crystal; space group; case; theory; remark; result
SiH2Cl2* → SiHCl2* + H* on O-precovered, Si-terminated tetragonal WSi2(112) (14.5 O/nm²); -; supercell area of 1.24 nm²; rev-vdW-DF2; "not checked against measurements; the surface itself rearranges; it may split as it lands; the layer rearranges into a higher form than its reference, and a lower one may exist; an adsorbed state may be short-lived; the layer rearranges into a lower form than its reference; the layer has a lower arrangement that the search missed; may include a further rebuilding of the surface"; reaction energy for separately adsorbed reactants and products 0.47 eV
Σ5 (210)[001] symmetric tilt GB in CsCl-type RuAl with Ru on Al sites; -; solute coverage of 0.84 nm⁻²; r2SCAN meta-GGA; -; "shortest Ru-Ru contact 2.57 Å; nearest-neighbor Ru-Al distance (shortest) 2.77 Å; segregation-induced normal expansion of the grain boundary, relative to the undecorated boundary 0.01 Å"
niobium metal; -; monovacancy neighboring Ti on a lattice site (VNb–TiNb), lowest-energy state along the hop path; RPBE; "a rival form or path lies close; the same calculation in PBEsol missed its lab check"; "lowest eigenvalue of the elastic dipole tensor (positive for lattice expansion) -10.3 eV; middle principal value of the elastic dipole tensor Pij (positive = expands the crystal) -7.9 eV; largest eigenvalue of the defect force-dipole tensor (positive when the defect expands the lattice) -7.9 eV"
an Al vacancy with added 2 H near the interface of amorphous Al2O3 on amorphous InGaZnO4; -; 1.8 Å into the amorphous Al2O3 from interface 1; HSE06 hybrid DFT; "one site in one model; includes a wider rearrangement of the stack; not checked against measurements"; "passivation energy gain relative to 2 free H atoms (positive = bound), for a midgap Fermi level in a-InGaZnO4 10.28 eV; binding energy of 2 H relative to free atoms (positive = bound), with the Fermi level at the conduction band minimum of amorphous InGaZnO4 7.66 eV"
pristine Cu(110); -; Cl atom (bonded to 2 Cu of the surface) of the adsorbed product of the step MoCl5 → MoCl4* + Cl*, θ = 0.93 nm⁻²; PBEsol ΔSCF on r²SCAN+rVV10 geometries; "not checked against measurements; the product may have lower forms"; Cl 2p3/2 BE shift (after adding the work function of the surface without adsorbates, reference: Cl attached to H in HCl vapor) -4.73 eV
dissociation of adsorbed CH3CH(CH3)OH into adsorbed CH3CH(CH2)OH and H on the Ru(0001) surface precovered with 1.9 MeCp ligands per nm²; -; supercell area of 1.59 nm²; harmonic transition-state theory on rev-vdW-DF2; "this method missed its lab check on clean surfaces' barriers; any barrier to entering the layer is left out; may be too fast, as any rise to the separated fragments isn't counted"; log10 of the reactive sticking coefficient at 300 °C, neglecting site blocking by the layer -3.4
amorphous form of Ga2O3; -; "Ga atom (bonded to 6 O; 3.47 Å from the defect) at an O vacancy holding one H (charge +1; as H on metal; the missing O was bonded to 3 Ga; nearest metals Ga at 1.6 Å, Ga at 2.8 Å, Ga at 3.0 Å, Ga at 3.1 Å and Ga at 3.3 Å)"; HSE06 on r²SCAN geometries; "such values missed their lab check; a learned potential made the glass"; ⁷¹Ga quadrupolar coupling constant C_Q 23.4 MHz
bare Mo(110) surface; -; "band of the symmetric stretch of H bonded to Mo and Si (mixed with the antisymmetric stretch of H bonded to Mo and Si; 4 modes per cell) at the reacting site after the step Si2H6 → SiH3* + SiH3*, 1.1 nm² surface cell"; r²SCAN+rVV10; "such values missed their lab check in r2SCAN+rVV10; the product may have lower forms"; "ω_harm (intensity-weighted mean) 1512 1/cm; vibrational wavenumber in the harmonic approximation with hydrogen exchanged for deuterium 1075 1/cm"
a (100) superlattice of rutile TiO2 and HfO2; -; 7 and 1 cation planes in turn, stress-free, space group P2/m; r²SCAN+rVV10; "not checked against measurements; the rutile cell can't hold a distortion that may lower it"; "fraction of O character at the top of the valence band 0.98; fraction of Ti character at the bottom of the conduction band 0.95"
cubic hafnium monocarbide; Fm-3m; Au in solid solution, Δμi ≤ 0 and vacancy E_f ≥ 0 as the only bounds on the rich limits, no limits from other compounds; optB86b-vdW on r²SCAN geometries; "the same calculation in r2SCAN missed its lab check; this route is in doubt"; "Q (V_Hf mechanism, equilibrium, Hf-rich, from the most stable site) 13.41 eV; equilibrium activation energy Q for diffusion via Hf vacancies in the C-rich limit, measured from its lowest-energy site 9.15 eV"
chlorinated monoclinic HfO2(-111), with 2.3 terminal Cl and 6.9 bridging Cl per nm²; -; etch step *HfCl2 + *O + HF(g) + HF(g) → *HfCl2-F + *O-H + HF(g), where F is shared with Hf (HF splitting its H-F bond over HfCl2 and O, with a second HF as the proton's relay), at a site where one Hf atom starts bonded to O at 1.98, O at 2.03, O at 2.06, O at 2.17, O at 2.31, Cl at 2.42, Cl at 2.73 Å, 1.31 nm² cell; transition-state theory on ωB97M-V//r²SCAN+rVV10; "not checked against measurements; a higher saddle may lie on the way; includes the strain of a crowded layer"; "log10 of the kinetic constant in s⁻¹ for the adsorbed molecule passing over the barrier at 25 °C -11.5; log10 of the kinetic constant in s⁻¹ for the adsorbed molecule passing over the barrier at 250 °C -2.2; log10 of the kinetic constant in s⁻¹ for the adsorbed molecule passing over the barrier at 600 °C 2.7"
t-PbZr0.5Ti0.5O3(001) (space group P4mm) between TiC(001) electrodes in short circuit; -; 16 cation planes thick, ending in (Zr,Ti)O2 below and PbO above, ordered alloy, rock-salt TiC strained to fit the film, abrupt single-domain model, polarized toward the top interface; r²SCAN+rVV10; "not checked against measurements; the electrode is strained by up to 7.7%; carriers spilled into the film in r2SCAN+rVV10, so barriers and fields reflect a pinned band edge, not the interface"; "OOP polarization at E = 0 for the atomic configuration at the center of the film 75.8 μC cm⁻²; electric displacement field at the center of the film 73.8 μC cm⁻²"
4H-silicon carbide; -; As atom occupying a Si lattice site neighboring an Al atom occupying a Si lattice site (AsSi–AlSi), energetically preferred configuration in each charge state; r2SCAN meta-GGA; not checked against measurements; "relaxation volume in charge state 0 5.5 Å³; rate of change of formation energy with (001) in-plane biaxial tensile strain at charge 0 -143 meV/%; strain derivative of the defect formation energy for uniaxial stress along [100] (tensile strain positive), charge state 0, minimum over defect orientations -59 meV/%; strain sensitivity of the defect formation energy under [100] uniaxial tensile stress, signed maximum over orientations (q = 0) -56 meV/%"
one HCl molecule on free-standing monolayer h-BN with a triangular 16-atom hole (ten B and six N) whose 12 rim atoms are replaced by O; -; the relaxed defect's two sides differ, and one is called the upper, at the transition state for passing through; r²SCAN+rVV10; within the noise; "4th highest harmonic vibrational frequency of the guest with the sheet fixed 42 1/cm; 5th highest harmonic vibrational frequency of the guest with the sheet fixed 39 1/cm; imaginary vibrational frequency along the pathway with the membrane atoms frozen 69 1/cm"
second transition state in the aqueous cleavage of the Ge-Ge bond of Ge(GeH3)(OH)2-GeH3 (a cluster model of germanium) by HF; -; "1 further explicit water, etchant at 1 mol/L, direct path with no adduct; at this point: H transfer"; ωB97M-V/SMD//B3LYP-D4; -; "intrinsic atomic orbital (IAO) charge on the Ge center 1.38 e; q_IAO(leaving Ge) -0.38 e"
elementary step Si2Cl6(ads) → SiCl2SiCl3(ads) + Cl(ads) on CO-precovered (3.8 nm⁻²) δ-Ni2Si(100) with Ni termination, indexed in the b < a < c setting; -; supercell area of 1.05 nm²; harmonic transition-state theory on RPBE//rev-vdW-DF2; "the layer rearranges into a higher form than its reference, and a lower one may exist; any barrier to entering the layer is left out; DFT didn't follow the whole path; may be too fast, as any rise to the separated fragments isn't counted"; log10 of the reactive sticking coefficient at 300 °C, neglecting site blocking by the layer -20.3